compound; system; functional; remark; mean adsorption energy per F atom (F taken from gaseous HF minus ½ H2, negative if exothermic) [eV]
layer of atomic F on the Si-terminated hexagonal MoSi2(10-11) surface; 9.8 F atoms per nm²; r2SCAN+rVV10 on rescaled rev-vdW-DF2 geometries; "the same calculation in rev-vdW-DF2 missed its lab check on pure metals; metastable, as a structure with a displaced host atom lies lower"; -1.35
layer of F adatoms on Mo(111); 5.8 F atoms per nm²; RPBE on rescaled rev-vdW-DF2 geometries; "the same calculation in rev-vdW-DF2 missed its lab check on pure metals; metastable, as a structure with another adatom moved lies lower"; -1.32
adsorbed layer of atomic fluorine on the Co/Si-terminated CoSi₂(110) surface; 4.9 F atoms per nm²; r2SCAN+rVV10 on rescaled rev-vdW-DF2 geometries; the same calculation in rev-vdW-DF2 missed its lab check on pure metals; -1.16